Ni2Na2O4I (P2/m) was studied in DFT-r2SCAN, where its density equals 4.45 g cm⁻³, its energy relative to competing phases equals 35 meV per atom and its energy of cohesion equals 3.95 eV atom⁻¹.

tungsten manganese boride (WMn3B4) (Cm) was studied in DFT-r2SCAN, where its density equals 8.93 g cm⁻³, its energy relative to competing phases equals 38 meV per atom, its energy of cohesion equals 5.72 eV atom⁻¹ and its electronic DOS g(EF) equals 0.27 per eV per atom.

Dy2RhAu (Fm-3m) was studied in DFT-r2SCAN, where its density equals 12.22 g cm⁻³, its energy relative to competing phases equals 57 meV per atom and its electronic DOS g(EF) equals 0.56 per eV per atom.

Within DFT-r2SCAN, BaAu2C4N4 (I4/mmm) is found to have a density of 4.84 g cm⁻³, an energy relative to competing phases of 206 meV per atom and an energy of cohesion of 5.46 eV atom⁻¹.

Mn4NBr5 (P-3m1) was studied in r2SCAN+U+rVV10, where its density equals 4.52 g cm⁻³, its energy relative to competing phases equals 51 meV per atom and its electronic DOS g(EF) equals 0.01 per eV per atom.

Within DFT-r2SCAN, copper iron fluoride (CuFeF4) (I4/mcm) is found to have a density of 5.05 g cm⁻³, an energy relative to competing phases of 116 meV per atom, an energy of cohesion of 4.10 eV atom⁻¹ and an electronic DOS g(EF) of 0.58 per eV per atom.

Within rev-vdW-DF2, Cd5Te3Se2 (R3m) is found to have a density of 5.60 g cm⁻³ and an energy relative to competing phases of 18 meV per atom.

Within DFT-r2SCAN, lanthanum yttrium oxide (LaYO3) (P21/m) is found to have a density of 6.13 g cm⁻³, an energy relative to competing phases of 40 meV per atom and an energy of cohesion of 7.05 eV atom⁻¹.

Within r2SCAN+rVV10, lithium strontium antimonide (LiSrSb) (Pnma) is found to have a density of 4.41 g cm⁻³, an energy relative to competing phases of -86 meV per atom and an energy of cohesion of 3.26 eV atom⁻¹.

Within r2SCAN+rVV10, Bi2PbO4Br2 (Ccce) is found to have a density of 8.58 g cm⁻³, an energy relative to competing phases of 37 meV per atom and an energy of cohesion of 3.68 eV atom⁻¹.

PtCdGa (P4/nmm) was studied in DFT-r2SCAN, where its density equals 10.74 g cm⁻³, its energy of cohesion equals 3.70 eV atom⁻¹ and its electronic DOS g(EF) equals 0.364 per eV per atom.

Within DFT-r2SCAN, cesium copper oxide (CsCu3O2) (P-3m1) is found to have a density of 4.68 g cm⁻³, an energy relative to competing phases of -16 meV per atom and an energy of cohesion of 3.83 eV atom⁻¹.

Within r2SCAN+U, LiCrSiO4 (Cmcm) is found to have a density of 3.79 g cm⁻³ and an energy relative to competing phases of 37 meV per atom.

Within r2SCAN+rVV10, Sn3PO4Br3 (R3) is found to have a density of 4.28 g cm⁻³, an energy relative to competing phases of 29 meV per atom and an energy of cohesion of 4.23 eV atom⁻¹.

the K-Zn-Pb compound K2ZnPb (Cmcm) was studied in r2SCAN+rVV10, where its density equals 4.12 g cm⁻³, its energy relative to competing phases equals 12 meV per atom and its energy of cohesion equals 1.85 eV atom⁻¹.

Within DFT-r2SCAN, rhenium osmium boride (ReOs2B) (P3m1) (treated as non-magnetic) is found to have a density of 19.44 g cm⁻³, an energy of cohesion of 7.64 eV atom⁻¹ and an electronic DOS g(EF) of 0.39 per eV per atom.

Within DFT-PBE, potassium sodium beryllium nitride (KNaBe2N2) (Aea2) is found to have a density of 2.19 g cm⁻³, an energy relative to competing phases of 70 meV per atom and an energy of cohesion of 3.87 eV atom⁻¹.

Within r2SCAN+rVV10, quadruple perovskite MnBi2Cs4Cl12 is found to have a density of 4.03 g cm⁻³, an energy relative to competing phases of -2 meV per atom and an energy of cohesion of 3.30 eV atom⁻¹.

Er11Au3 (Pnma) was studied in DFT-r2SCAN, where its density equals 10.21 g cm⁻³ and its electronic DOS g(EF) equals 0.65 per eV per atom.

Within DFT-r2SCAN, the Yb-Co-Ga compound YbCoGa5 (P4/mmm) is found to have a density of 8.33 g cm⁻³, an energy relative to competing phases of -15 meV per atom, an energy of cohesion of 3.41 eV atom⁻¹ and an electronic DOS g(EF) of 0.39 per eV per atom.

strontium niobium oxide (SrNb2O6) (Amm2) was studied in DFT-r2SCAN, where its density equals 4.93 g cm⁻³, its energy relative to competing phases equals 40 meV per atom and its energy of cohesion equals 6.61 eV atom⁻¹. When SrNb2O6 (monoclinic, P21/c) is measured, the density is 5.11 g/cm³ (298 K).

Within r2SCAN+U, Tl2MoBr6 (C2/m) is found to have a density of 5.69 g cm⁻³.

Within DFT-r2SCAN, lithium oxide (LiO3) (I41md) is found to have a density of 1.14 g cm⁻³ and an energy of cohesion of 3.14 eV atom⁻¹.

BeGeF4 (P21/m) was studied in r2SCAN+rVV10, where its density equals 3.39 g cm⁻³, its energy relative to competing phases equals 43 meV per atom and its energy of cohesion equals 4.75 eV atom⁻¹.

Within DFT-r2SCAN, AlAgB4S8 (C2) is found to have a density of 3.22 g cm⁻³ and an energy of cohesion of 4.42 eV atom⁻¹.

Within DFT-PBE, the Hf-Ir compound HfIr2 (Fd-3m) is found to have a density of 18.45 g cm⁻³, an energy relative to competing phases of 174 meV per atom, an energy of cohesion of 7.68 eV atom⁻¹ and an electronic DOS g(EF) of 0.91 per eV per atom.

Within DFT-r2SCAN, SrLuAlO4 (C2/m) is found to have a density of 7.25 g cm⁻³, an energy relative to competing phases of 64 meV per atom and an energy of cohesion of 6.43 eV atom⁻¹.

perovskite-type NbRbO3 (Amm2) was studied in r2SCAN+U, where its density equals 5.45 g cm⁻³ and its energy relative to competing phases equals 28 meV per atom.

rubidium chromium molybdenum oxide (RbCrMo2O8) (P-3) was studied in DFT-r2SCAN, where its density equals 3.77 g cm⁻³, its energy relative to competing phases equals -23 meV per atom and its energy of cohesion equals 5.44 eV atom⁻¹.

the Cs-Ca-Bi compound CsCaBi (P4/nmm) was studied in DFT-PBE, where its density equals 4.55 g cm⁻³ and its energy of cohesion equals 2.46 eV atom⁻¹.

Within r2SCAN+U, beta-FeLiO2 is found to have a density of 4.43 g cm⁻³. Measurements on FeLiO2 (cubic, Fm-3m) find a density of 4.368 g/cm³ (single crystal).

Within r2SCAN+rVV10, NiPtTaTe2 (Pnma) is found to have a density of 10.93 g cm⁻³, an energy relative to competing phases of 75 meV per atom, an energy of cohesion of 5.31 eV atom⁻¹ and an electronic DOS g(EF) of 0.54 per eV per atom.